Simulation summary

[LAK + Boltzmann transport with a constant mean free path] AlB2-type MgB2 in P6/mmm, crystal structure from r2SCAN (remark: not checked against measurements): transverse orbital magnetoresistance Δρ/ρ (averaged over three axes, with field times mean free path at 100 T nm) = 0.23 %, transverse orbital magnetoresistance Δρ/ρ (averaged over three axes, with field times mean free path at 1000 T nm) = 14 %, longitudinal orbital magnetoresistance Δρ/ρ (averaged over three axes, with field times mean free path at 100 T nm) = 0.066 %, longitudinal orbital magnetoresistance Δρ/ρ (averaged over three axes, with field times mean free path at 1000 T nm) = 4.0 %
[r²SCAN+SOC + Boltzmann transport with a constant mean free path] Ga12NiLu4 in Im-3m, crystal structure from r2SCAN (remark: not checked against measurements): transverse orbital magnetoresistance Δρ/ρ (averaged over three axes, with field times mean free path at 100 T nm) = 10 %, transverse orbital magnetoresistance Δρ/ρ (averaged over three axes, with field times mean free path at 1000 T nm) = 280 %, longitudinal orbital magnetoresistance Δρ/ρ (averaged over three axes, with field times mean free path at 100 T nm) = 5.8 %, longitudinal orbital magnetoresistance Δρ/ρ (averaged over three axes, with field times mean free path at 1000 T nm) = 44 %
[PBEsol + Boltzmann transport with a constant mean free path] AuBe5-type Cu5Zr, crystal structure from r2SCAN (remark: not checked against measurements): transverse orbital magnetoresistance Δρ/ρ (averaged over three axes, with field times mean free path at 100 T nm) = 0.81 %, transverse orbital magnetoresistance Δρ/ρ (averaged over three axes, with field times mean free path at 1000 T nm) = 30 %, longitudinal orbital magnetoresistance Δρ/ρ (averaged over three axes, with field times mean free path at 100 T nm) = 0.39 %, longitudinal orbital magnetoresistance Δρ/ρ (averaged over three axes, with field times mean free path at 1000 T nm) = 8.6 %
[HSE06 + Boltzmann transport with a constant mean free path] NiScGe in Pnma, r2SCAN-optimized geometry with lattice parameters b < a < c (remark: not checked against measurements): transverse orbital magnetoresistance Δρ/ρ (averaged over three axes, with field times mean free path at 100 T nm) = 1.5 %, transverse orbital magnetoresistance Δρ/ρ (averaged over three axes, with field times mean free path at 1000 T nm) = 33 %, longitudinal orbital magnetoresistance Δρ/ρ (averaged over three axes, with field times mean free path at 100 T nm) = 0.88 %, longitudinal orbital magnetoresistance Δρ/ρ (averaged over three axes, with field times mean free path at 1000 T nm) = 17 %
[HSE06 + Boltzmann transport with a constant mean free path] InPtLa in P-62m, crystal structure from r2SCAN (remark: not checked against measurements): transverse orbital magnetoresistance Δρ/ρ (averaged over three axes, with field times mean free path at 100 T nm) = 2.5 %, transverse orbital magnetoresistance Δρ/ρ (averaged over three axes, with field times mean free path at 1000 T nm) = 66 %, longitudinal orbital magnetoresistance Δρ/ρ (averaged over three axes, with field times mean free path at 100 T nm) = 1.3 %, longitudinal orbital magnetoresistance Δρ/ρ (averaged over three axes, with field times mean free path at 1000 T nm) = 24 %
[LAK + Boltzmann transport with a constant mean free path] LaCu2Ge2 in I4/mmm, r2SCAN structure (remark: not checked against measurements): transverse orbital magnetoresistance Δρ/ρ (averaged over three axes, with field times mean free path at 100 T nm) = 0.91 %, transverse orbital magnetoresistance Δρ/ρ (averaged over three axes, with field times mean free path at 1000 T nm) = 28 %, longitudinal orbital magnetoresistance Δρ/ρ (averaged over three axes, with field times mean free path at 100 T nm) = 0.55 %, longitudinal orbital magnetoresistance Δρ/ρ (averaged over three axes, with field times mean free path at 1000 T nm) = 19 %
[r²SCAN+SOC + Boltzmann transport with a constant mean free path] RhHfGe in P-62m, crystal structure from r2SCAN (remark: not checked against measurements): transverse orbital magnetoresistance Δρ/ρ (averaged over three axes, with field times mean free path at 100 T nm) = 1.4 %, transverse orbital magnetoresistance Δρ/ρ (averaged over three axes, with field times mean free path at 1000 T nm) = 51 %, longitudinal orbital magnetoresistance Δρ/ρ (averaged over three axes, with field times mean free path at 100 T nm) = 0.67 %, longitudinal orbital magnetoresistance Δρ/ρ (averaged over three axes, with field times mean free path at 1000 T nm) = 17 %
[LAK + Boltzmann transport with a constant mean free path] Zr2CuSi4 in Cmcm, r2SCAN structure, axes c < a < b (remark: not checked against measurements): transverse orbital magnetoresistance Δρ/ρ (averaged over three axes, with field times mean free path at 100 T nm) = 3.2 %, transverse orbital magnetoresistance Δρ/ρ (averaged over three axes, with field times mean free path at 1000 T nm) = 82 %, longitudinal orbital magnetoresistance Δρ/ρ (averaged over three axes, with field times mean free path at 100 T nm) = 1.3 %, longitudinal orbital magnetoresistance Δρ/ρ (averaged over three axes, with field times mean free path at 1000 T nm) = 18 %